First-principles data

Calculations on TiWMo2Co12 (P-6m2) with r²SCAN (remark: doubtful: it includes the strain energy of another functional's geometry) yield a formation energy of 0.06 eV/atom.